First-principles data

| Formula | Space group | Functional | Calculated band gap [eV] | measured |
|---|---|---|---|---|
| rock-salt rubidium chloride | Fm-3m | B3LYP | 6.63 | band gap = 8.3 eV |